rhombohedral SnZn8Au6 (R-3, No. 148) | DFT-PBEsol | density of states within about 0.4 eV of the Fermi energy 0.259 states/eV per atom
tetragonal Co3Ti(100) surface (I4/mmm, No. 139), 7.1 Å film | TASK (remark: doubtful) | net spin moment 0.84 μB/atom
rhombohedral HgGeF6 (R-3, No. 148), zinc dopant on a mercury site (Zn_Hg), 1 in 4 | DFT-r2SCAN | calculated largest spacing between adjacent energy levels near the Fermi level 3.599 eV | calculated gap between the highest occupied and lowest unoccupied levels 3.599 eV
Nb4Mo (I4/m), (100) surface, 10.9 Å film | TASK | density of states within about 0.2 eV of the Fermi energy 0.962 states/eV per atom